body-centered cubic W, dilute Ru solute by r2SCAN meta-GGA (remark: it replaces W) -> enthalpy of solution from the pure element 0.96 eV, enthalpy of solution at saturation 1.02 eV, ΔV -1.9 Å³ per solute atom, strongest solute–vacancy binding energy among neighboring sites 0.57 eV
α-quartz SiO2 (space group P3221), C on Si's site next to interstitial Cu by HSE06 hybrid DFT (remark: C_Si–Cu_i can rearrange into a lower defect) -> total magnetization for charge state q = +2 1 Bohr magnetons, total magnetization for charge state q = +1 0 Bohr magnetons, total magnetization for charge state q = 0 1 Bohr magnetons
L-SbOF (space group Pnma), (0 0 1) surface plane, outermost layer Sb, subsurface O, from the bulk band edges by HSE06 hybrid DFT -> conduction band minimum below the vacuum level 1.4 eV
In2TeO6 (space group P321), (10-10) surface, ending in 2 O over O by r2SCAN meta-GGA -> perpendicular relaxation of the outermost oxygen atoms away from the slab's central plane 0.04 Å
Co0.508Ni0.492 (space group Fm-3m), random alloy by r2SCAN meta-GGA -> mean magnitude of ms(Co) inside atomic spheres 1.98 Bohr magnetons, mean magnitude of ms(Ni) inside atomic spheres 0.76 Bohr magnetons
Sc3Rh4Zn (space group R-3m), (11-20) surface, ending in Sc3Rh4Zn over Sc3Rh4Zn by r2SCAN meta-GGA -> surface energy σ 1.8 J/m^2
beta-Ga2O3 (space group C2/m), S on O's site next to Si on Ga's site by HSE06 hybrid DFT -> binding energy Eb (> 0 is attractive) for EF = Ev + Eg/2 -0.49 eV, binding energy Eb (> 0 is attractive) for n-type limit, EF = Ec -0.49 eV, binding energy Eb (> 0 is attractive) for neutral defects -0.49 eV
Zr2CO (space group R3m), (0001) surface plane, outermost layer O, subsurface Zr by r2SCAN meta-GGA -> workfunction 5.5 eV
kesterite Ag2ZnGeS4, (1 1 0) surface plane, outermost layer a half-occupied layer of AgZn, subsurface S, from the bulk band edges by r2SCAN meta-GGA -> ionisation energy 5.9 eV
In0.75Cu1.25O (space group Pn-3m), random alloy by r2SCAN meta-GGA (remark: The cell didn't keep the structure that is given, since its atoms moved up to 2.3 Å from their sites and it was strained by 8%, so its values are those of a distorted form) -> energy of mixing -88.0 meV/atom, alloy interaction parameter -0.563 eV per shared site, crystal density 6.50 g/cm3, relative volume of mixing ΔV_mix/V_Vegard 0.7 %
scheelite-type LuVO4 (space group I4_1/a), Cr-on-Lu substitution by r2SCAN with HSE06 band edges -> ε(1-/0) − Ev 3.38 eV, Ec − ε(1-/0) 0.79 eV, ε(3-/1-) − Ev 3.94 eV, Ec − ε(3-/1-) 0.23 eV
LiTlS (space group P4/nmm), Ni-on-Li substitution by r2SCAN+rVV10 with HSE06 band edges -> ε(1+/2+) − Ev 0.32 eV, Ec − ε(1+/2+) 1.19 eV, ε(0/1+) − Ev 1.13 eV, Ec − ε(0/1+) 0.38 eV, ε(1-/0) − Ev 1.49 eV, Ec − ε(1-/0) 0.02 eV
Ti5RhSb2 (space group I4/mcm), (1 1 0) surface plane, outermost layer Ti2Sb2, subsurface 2 Ti by r2SCAN meta-GGA -> workfunction 4.0 eV
Li5La5Si4N12 (space group P-4b2), (1 0 0) surface plane, outermost layer Si, subsurface LiN, from the bulk band edges by r2SCAN meta-GGA -> conduction band minimum below the vacuum level 1.5 eV
2H-AgCoO2, native O interstitial by r2SCAN with HSE06 band edges (remark: further charges may be stable) -> ε(1-/0) − Ev 2.43 eV, Ec − ε(1-/0) 0.34 eV
bixbyite In2O3 (space group Ia-3), Mo-on-In substitution by PBE0 -> ε(2+/3+) − Ev 1.98 eV, ε(1+/2+) − Ev 2.69 eV
CdGa4P4S (space group R3m), vacant P site, site 3a at 0 0 0.05, in the growth that favours it most by r2SCAN with HSE06 band edges (remark: further charges may be stable) -> E_f(q = +3, EF = E_VBM) 0.77 eV, E_f(q = +2, EF = E_VBM) 1.24 eV, E_f(q = +1, EF = E_VBM) 1.16 eV, E_f(q = 0, EF = E_VBM) 2.33 eV, E_f(q = -1, EF = E_VBM) 3.69 eV, E_f(q = -2, EF = E_VBM) 5.91 eV
Zn2MoO4(TeO3) (space group P2_1), N-on-O substitution, site 2a at 0.5 0.11 0.73 by r2SCAN with HSE06 band edges -> zero-phonon line energy E_ZPL for capture of an electron by the defect with charge 0 3.11 eV, lattice relaxation energy for electron capture by the 0 charge state 0.95 eV, ⟨ħω⟩ (e⁻ capture, initial q = 0) 75 meV, Huang–Rhys factor S (lower bound, electron capture, q = 0) 12.6, classical electron capture barrier ΔEb (initial charge 0) 1.24 eV, PL peak position for radiative electron capture by the 0 charge state 2.16 eV
BaPtCl6 (space group C2/c), interstitial H atom by DD-RSH-CAM -> ε(0/1+) − Ev 2.96 eV, Ec − ε(0/1+) 1.67 eV, ε(1-/0) − Ev 3.71 eV, Ec − ε(1-/0) 0.92 eV
3R-MoSe2, native Mo interstitial, in the growth that favours it most by r2SCAN+rVV10 with HSE06 band edges -> E_f(q = +4, EF = E_VBM) 3.27 eV, E_f(q = +3, EF = E_VBM) 2.42 eV, E_f(q = +2, EF = E_VBM) 2.52 eV, E_f(q = +1, EF = E_VBM) 2.83 eV, E_f(q = 0, EF = E_VBM) 3.76 eV, E_f(q = -1, EF = E_VBM) 5.21 eV
Li8N2Te (space group I41md), interstitial Li, in the growth that favours it most by r2SCAN with HSE06 band edges -> formation energy (EF = Eg/2) 0.88 eV
InSbSe (space group Cm) by r2SCAN+rVV10 -> exfoliation energy (E_exf) 37.4 meV/Å², E_exfol/atom 165 meV/atom, work function difference ΔΦ between the two faces of the monolayer 1.80 eV, vertical distance between the top and bottom atoms of a layer 5.62 Å
WMoSe2S2 (space group P-6m2), Re-on-Mo substitution, in the growth that favours it most by r2SCAN+rVV10 with HSE06 band edges -> formation energy (EF = Eg/2) 0.37 eV
InGeTe3 (space group P-31m), As-on-Te substitution, in the growth that favours it most by r2SCAN+rVV10 with HSE06 band edges (remark: further charges may be stable) -> formation energy (EF = Eg/2) 0.84 eV